DFT results

| formula | case | functional | remark | E_ads (negative for stable adsorption) [eV] |
|---|---|---|---|---|
| MeSO3H adsorbed on Ru(0001), with a full layer of H in fcc hollows | coverage 0.99 per nm², intact | r²SCAN+rVV10 | not checked against measurements | -0.45 |